At the r²SCAN+rVV10 level, a surface Hf atom (bonded to 7 O; 1.9 Å below the adsorbate-free surface's top heavy atom) beside reacted F2 (split into 2 × F (on Hf)) on monoclinic HfO2(-111) hydroxylated to 2.3 bridged and 2.3 terminal OH groups/nm² (areal coverage of 0.76 per square nanometer) (remark: other products may be lower) shows a smallest bond length d(Hf–O) of 1.98 Å and a longest Hf-O bond distance of 2.29 Å.